Formula; Space group; Method; Result
tetragonal Ag2BaSiTe4; I-42m, tetragonal; PBE; volume 33 Å3/atom
rhombohedral AgF3; R-3c, rhombohedral; r2SCAN; "ΔE for F2 release 1.21 eV per molecule; weight fraction released as F2 in the first step 5.8 %"
hexagonal Ba3Ca3P2S4; P-62m, hexagonal; HSEsol; enthalpy of formation -1.8 eV per atom
Cs3NaTe; Cmc21; PBE; volume 68 Å3/atom